{"compound": "SbTe", "space_group": "P3̄m1, no. 164", "method": "r2SCAN", "plasma frequency along b [eV]": 0.51, "plasma frequency along c [eV]": 0.28, "mean plasma frequency within the layers in r2SCAN [eV]": 0.51}